nitrogen at the Σ11 [1-10](332) symmetrical tilt grain boundary in body-centered cubic molybdenum, interstitial occupancy, solute areal density of 4.3×10¹⁴ cm⁻² by DFT-r2SCAN → minimum N-Mo internuclear distance 2.08 Å, Bader charge of the N solute -1.52 e, change in grain boundary normal expansion with respect to the clean boundary 0.13 Å